First-principles data

Bi4Se3S3 [Pmc21], S vacancy, site 2b at 0.5 0.45 0.27, in the growth that favours it most by r2SCAN+rVV10 with HSE06 band edges (remark: further charges may be stable) → midgap formation energy 0.13 eV
La2MnVO6 [#14], (001) slab, terminated by 2 O, with MnV beneath, from the bulk band edges by r2SCAN+U → VBM depth below vacuum 4.49 eV
D03 Cu3Al, isolated Ir solute atom by DFT-r2SCAN (remark: it replaces Cu; with a chemical potential of -0.06 eV for the replaced atom) → dissolution energy from the elemental solute -0.76 eV
Ca2NI [#194], (10-10) slab, terminated by I (out of Ca2I), with 2 Ca (out of Ca2I) and 2 N beneath by DFT-r2SCAN → occupied surface-state energy relative to the VBM 0.34 eV, scalar surface stress ½ Tr f (positive if tensile) 0.5 N/m
cubic Y2O3 [Ia-3], F on O's site next to Zr on Y's site by DFT-HSE06 → association energy (energy cost of separating the pair) for (F_O–Zr_Y) (q = +2) formed from F_O (q = +1) + Zr_Y (q = +1) -0.40 eV, association energy (energy cost of separating the pair) for (F_O–Zr_Y) (q = +1) formed from F_O (q = 0) + Zr_Y (q = +1) 0.15 eV, association energy (energy cost of separating the pair) for (F_O–Zr_Y) (q = 0) formed from F_O (q = -1) + Zr_Y (q = +1) 0.52 eV, association energy (energy cost of separating the pair) for (F_O–Zr_Y) (q = -1) formed from F_O (q = -1) + Zr_Y (q = 0) 0.37 eV, association energy (energy cost of separating the pair) for (F_O–Zr_Y) (q = -2) formed from F_O (q = -1) + Zr_Y (q = -1) 0.15 eV
NaZnP [#129], P-on-Zn antisite defect (P_Zn) by r2SCAN with HSE06 band edges (remark: further charges may be stable) → (+3/+2) level relative to the valence band maximum 0.31 eV, (+3/+2) level's depth below the conduction band minimum 1.46 eV, (+2/+1) level relative to the valence band maximum 0.39 eV, (+2/+1) level's depth below the conduction band minimum 1.37 eV, (+1/-1) level relative to the valence band maximum 0.51 eV, (+1/-1) level's depth below the conduction band minimum 1.26 eV
cubic In2O3, W-C pair (W_In–C_O) by DFT-HSE06 (remark: C_O–W_In(+7) has rearranged away from the named sites; the host may rearrange around C_O–W_In(+7); C_O–W_In(+7) may not be converged; the host may rearrange around C_O(+4); a level of C_O–W_In may be missing) → association energy (energy cost of separating the pair) for (C_O–W_In) (q = +7) formed from C_O (q = +4) + W_In (q = +3) -3.86 eV
ordered HgGe0.5Si0.5As2 [#82], (110) slab, terminated by half a layer of As, with As and HgSi beneath by r2SCAN+rVV10 → E_vac − EF 4.99 eV
La2Y3Ni2 [C2/m], (010) surface, ending in La2Y3Ni2 over La2Y3Ni2 by DFT-r2SCAN → scalar surface stress ½ Tr f (positive if tensile) 1.3 N/m
MoP [I41md], (101) surface, ending in half a plane of P over Mo by DFT-r2SCAN → E_vac − EF 4.79 eV
Co2Mn3O8 [Pmn21], (100) surface, ending in O over O (out of MnO), Mn (out of MnO) and Co2MnO4, from the bulk band edges by r2SCAN+U → VBM depth below vacuum 5.86 eV
MnPd5 [#189], (10-11) slab, terminated by half a layer of Mn, with Pd beneath by DFT-r2SCAN → m_loc of the uppermost Mn sites 4.26 μ_B